According to r²SCAN+rVV10, a shorted thin-film capacitor of wurtzite-structured Al0.67Sc0.33N(0001) with Ti-terminated TiN(111) as top and bottom electrodes (8 cation planes thick, ordered alloy with zigzag chains of the rarer cation, rock-salt TiN strained to fit the film, abrupt single-domain model, polarized from bottom to top, with one N vacancy in the layer of cation plane 2 from the bottom, one per 55 Å², neutral cell, planes counted from the interface that the polarization points away from) (remark: not checked against measurements; the electrode is strained by up to 5.6%) has a density of states at the Fermi level in cation plane 1 of 0.069 per eV per cation, a density of states at the Fermi level in cation plane 2 of 0.030 per eV per cation, a density of states at the Fermi level in cation plane 3 of 0.0016 per eV per cation, a density of states at the Fermi level in cation plane 4 of 0.00019 per eV per cation, a density of states at the Fermi level in cation plane 5 of 0.00019 per eV per cation and a density of states at the Fermi level in cation plane 6 of 0.00088 per eV per cation.
At the HISS level, the aluminum-vacancy pair (Al_Si–V_Si) in 4H-silicon carbide (on the hexagonal site of Si and the quasi-cubic site of Si, net spin 3 μB at charge -2 and 2 μB at charge -3) (remark: the spin is unsure; the pair isn't bound at some charges; from an extrapolated curve; such barriers missed their lab check, and real ones can be far lower) shows a classical capture barrier from the configuration-coordinate curves (electron capture at charge -2) of 0.02 eV.
According to rev-vdW-DF2, the band of the Si-Si stretch of SiH bonded to two Cl and Si (mixed with the motion of the slab's own bonds; symmetric Si-Cl stretch of Cl bonded to Si; one mode per cell) at the reacting site after the step SiHCl3(g) → SiHCl2* + Cl* (at two neighbouring top atoms (bare Si and bare Si)) on otherwise H-saturated Si(111) surface (1.2 nm² cell) (remark: the product may have lower forms) has a mean length of the stretching bonds of 2.359 Å.
At the HSE06 (partly with r²SCAN force constants) + T-matrix level, interstitial fluorine (F_i) in cubic diamond (carbon) (charge +1) (remark: not checked against measurements; from a small supercell, whose images affect the defect strongly; rough, as an atom is too loosely held to be harmonic) shows a lowest resonant phonon-scattering frequency (sharp or broad, from the scattering phase shifts) of 2.3 THz.
At the r²SCAN+rVV10 level, a supported Fe_3 cluster on bare GaN(10-10) (unreacted with the surface) (remark: this method missed its lab check) shows an energy of the heaped or upright form less the flat-lying form of 1.04 eV.
At the optB86b-vdW on r²SCAN geometries level, osmium diffusing by the vacancy mechanism in tantalum nitride (TaN) (space group P-6m2, No. 187) (on N's site, paired with a vacancy of N) (remark: not checked against measurements; activation energies built on it missed their lab check) shows a migration barrier (within the (001) plane) of 3.77 eV, a upper bound on the migration barrier (in all three dimensions) of 4.64 eV and a top of the highest hop in which the guest moves (above the lowest guest-vacancy pair) of 1.87 eV.
At the r²SCAN+rVV10 level, Na-doped tetragonal (P42/nmc) HfO2 with Na on 6.25% of cation sites and compensating vacancies on 4.69% of O sites (stress-free, one quasi-random Hf30Na2O61 cell) (remark: the tetragonal cell is distorted, and is tetragonal only on average) shows a mean Born effective charge of Na of 1.14 e, a mean Born effective charge of Hf of 5.15 e and a mean Born effective charge of O of -2.57 e.
According to HSE06, the silicon-vacancy pair (Si_Ga–V_P) in zinc-blende gallium phosphide (space group F-43m, No. 216) (charge -1, spin 1/2, about C1 symmetry, nucleus: Ga with 3 P at 2.39 to 2.41 Å, with the most spin) (remark: a lower, rearranged state exists; the isotropic part lacks core polarization) has a principal ⁶⁹Ga hyperfine value (smallest in size) of 2270 MHz, a principal ⁶⁹Ga hyperfine value (middle in size) of 2272 MHz and a principal ⁶⁹Ga hyperfine value (largest in size) of 2487 MHz.
According to B3LYP-D4/C-PCM, the aqueous oxidation of the Si-As bond of SiH2(OH)-AsH2 (a cluster model of arsenic-doped silicon) by H2O2 with F⁻ (3 further explicit waters, etchant at 1 mol/L, its parts already together, multistep oxidation) (remark: this method missed its lab check) has a Gibbs energy rise at 25 °C (between the two points that set ωB97M-V's barrier) of 65.9 kJ/mol.
According to rev-vdW-DF2, Cu(P(CH3)3)(acac) adsorbed on Al-terminated θ-CuAl2(001) precovered with 8.2 O per nm² (1.83 nm² cell, acac: acetylacetonate) (remark: this method missed its lab check on clean surfaces; the surface itself rearranges; the layer rearranges into a lower form than its reference; it may split as it lands; the search may have missed a lower arrangement of the layer) has an adsorption energy (negative if bound) of -3.62 eV.
At the r²SCAN+rVV10 level, a surface Zr atom (bonded to 6 O, and to N of the adsorbate; 1.1 Å below the adsorbate-free surface's top heavy atom; one of 4 alike) beside the adsorbed product of the step Hf(NMe2)3* → Hf(NMe2)2* + NMe2* (earlier: Hf(NMe2)4 dissociates at its bond to NMe2) on clean monoclinic ZrO2(-111) slab (coverage 0.75 per nm²) (remark: the product may have lower forms) shows a shortest bond length Zr-O of 2.08 Å, a longest bond length Zr-O of 2.51 Å and a bond length Zr-N (to the adsorbate) of 2.13 Å.
At the ωB97M-V//r²SCAN+rVV10 level, N2O adsorbed on Si0.5Ge0.5(100)-(2×1), with one Cl on each dimer atom (coverage 0.82 per nm², reacted: split into N2 (unbound) and O (on Si), 1 N-O bond opened) (remark: not checked against measurements; one random arrangement of the alloy; other products may be lower) shows a reactive adsorption energy from the gas (negative if exothermic) of -4.91 eV.